DFT results

ordered Ge1.5Si1.5N4 (space group Pm, no. 6), V(Ge)⁰ (site 3 of 3), 28-atom cell by DFT-PBEsol -> total spin moment per cell 3.997 μB
2H-aluminum phosphide, V(Al)⁰, 36-atom cell by DFT-r2SCAN (remark: doubtful: the moment doesn't fit the electron count, so bands are partly filled on this k-mesh) -> total spin moment per cell 1.5 μB, largest single-site spin moment (m_max) 0.300 μB
CsLaNF (space group R3m, no. 160), C(N), 1 in 7 by DFT-PBEsol -> total spin moment per cell 1 μB, largest single-site spin moment (m_max) 0.580 μB
Ba2SrTi3O9 (space group Amm2, no. 38), N(O) (site 3 of 5), 5.56% N by DFT-PBE -> total spin moment per cell 1 μB, largest single-site spin moment (m_max) 0.819 μB
Ge3N4 (space group I-43d), In substituting for Ge, 1 in 12 by DFT-PBE -> total spin moment per cell 1 μB, largest single-site spin moment (m_max) 0.075 μB
Hf3TiO8 (space group I-42m), neutral H interstitial, 24-atom cell by PBE+U -> total spin moment per cell 1 μB, largest single-site spin moment (m_max) 0.721 μB
ordered CdS0.5Se0.5 (space group P3m1, no. 156), As(S) (site 2 of 2), 12.5% As by DFT-PBEsol (remark: doubtful: the moment doesn't fit the electron count, so bands are partly filled on this k-mesh) -> total spin moment per cell 0.557 μB, largest single-site spin moment (m_max) 0.124 μB
Mg2CdO3 (space group C2/m), P substituting for O (next to 2 Cd and 4 Mg), 8.33% P by vdW-DF (remark: doubtful) -> total spin moment per cell 0.500 μB, largest single-site spin moment (m_max) 0.248 μB
Na3AlP2 (space group C2/c, no. 15), Si(P), 1 in 8 by RPBE -> total spin moment per cell 1 μB, largest single-site spin moment (m_max) 0.176 μB
PbSi3O8 (space group C2, no. 5), F(i)⁰, 24-atom cell by DFT-PBEsol -> total spin moment per cell 1 μB, largest single-site spin moment (m_max) 0.356 μB
β-silicon nitride (space group P63/m, no. 176), Ga(Si), 1 in 12 by mBJ -> total spin moment per cell 0.948 μB, largest single-site spin moment (m_max) 0.404 μB
ordered InSb0.75As0.25 (space group P-43m, no. 215), V(As)⁰, 32-atom cell by DFT-PBE (remark: doubtful) -> total spin moment per cell 0.495 μB, largest single-site spin moment (m_max) 0.028 μB
titanium dioxide (space group C2, no. 5), Cl(O) (site 3 of 5), 1 in 16 by DFT-PBEsol -> total spin moment per cell 1 μB, largest single-site spin moment (m_max) 0.230 μB
Sc2O3 (space group P-3m1), N substituting for O (6-fold site), 16.7% N by DFT-r2SCAN -> total spin moment per cell 1 μB, largest single-site spin moment (m_max) 0.555 μB
BeZn4SeTe4 (space group Cm), Sb substituting for Zn (site 4 of 4), 1 in 12 by revPBE (remark: doubtful: the moment doesn't fit the electron count, so bands are partly filled on this k-mesh) -> total spin moment per cell 0.504 μB, largest single-site spin moment (m_max) 0.101 μB
AlBN2 (space group Pmc21), Pb substituting for Al, 1 in 8 by r2SCAN+rVV10 -> total spin moment per cell 1 μB, largest single-site spin moment (m_max) 0.193 μB
TiGeN2O (space group Cm, no. 8), C(N) (4-fold site), 8.33% C by vdW-DF-C09 -> total spin moment per cell 1 μB, largest single-site spin moment (m_max) 0.528 μB
GaAlP2 (space group P-4m2), neutral P vacancy, 32-atom cell by DFT-PBE (remark: doubtful) -> total spin moment per cell 0.473 μB, largest single-site spin moment (m_max) 0.041 μB
ordered Sn0.125Si0.375Ge0.5 (space group Pmm2, no. 25), V(Si)⁰ (site 2 of 2), 32-atom cell by DFT-PBEsol -> total spin moment per cell 0.000 μB, largest single-site spin moment (m_max) 0.000 μB
L12 Fe3Ni (space group Pm-3m), neutral B interstitial, 32-atom cell by DFT-PBEsol (remark: doubtful) -> total spin moment per cell 46.03 μB
Al2B12CN13 (space group P1), far pair by DFT (LDA) -> total spin moment per cell 2 μB, largest single-site spin moment (m_max) 0.486 μB
Na14Mn2O9 (space group P-3, no. 147), H(O) (site 3 of 3), 1 in 9 by AM05+U (remark: doubtful: the moment doesn't fit the electron count, so bands are partly filled on this k-mesh) -> total spin moment per cell 10.12 μB, largest single-site spin moment (m_max) 4.511 μB
zirconium dioxide (space group Ccce, no. 68), N(O), under -3.6% of biaxial strain in the (110) plane, 12.5% N by RPBE -> total spin moment per cell 1 μB, largest single-site spin moment (m_max) 0.606 μB
KFeSe2 (space group C2, no. 5), V(Se)⁰, 32-atom cell by DFT-PBE -> total spin moment per cell 0.000 μB, largest single-site spin moment (m_max) 3.078 μB